Compound	Symmetry	Functional	Calculated energy gap [eV]	experiment
silicon diselenide	P3̄m1	optB86b-vdW	0.35	SiSe2 (phase not stated): band gap 2.4 eV
AgScSCl₂	P2₁/m	HSE06	3.05	-
La₂MgAl₂O₇	P4̄2₁m	HSE06	5.87	-
PtP₄F₁₂	I4̄3m	HSE06	6.40	-